According to B3LYP-D4/C-PCM with no outer waters, C2H3N3 in water (singlet, protonated at ring N; ligand, in any protonation state: 1,2,4-triazole) has a N–H bond length for the most positively charged H of 1.020 Å and a ZPVE of 157.5 kJ mol⁻¹.